orthorhombic Cu₃Ge, (101) surface on top, current in-plane and orthogonal to [010], single-crystal, purely diffuse surfaces, a the shorter of the a and b axes by r2SCAN + a Boltzmann size-effect model (remark: not checked against measurements; its bulk resistivity comes from a calculation that missed its lab check) → film resistivity ρ at t = 5 nm, T = 295 K 18.9 μΩ·cm, film resistivity ρ at t = 10 nm, T = 295 K 13.4 μΩ·cm, film resistivity ρ at t = 20 nm, T = 295 K 10.5 μΩ·cm